MoReSe4, sheet, +1.5% biaxial strain in its plane by GGA-PBEsol -> work function 4.36 eV
Cd₄SSeTe₂, 2D form by HSE (remark: doubtful: this k-mesh is coarse for a metal) -> work function 5.07 eV
VHfS2Se2, sheet, +2% uniaxial strain along a shortest lattice vector by GGA-PBEsol (remark: doubtful) -> work function 5.49 eV
WSSe, 2D form by GGA-PBEsol -> work function 5.24 eV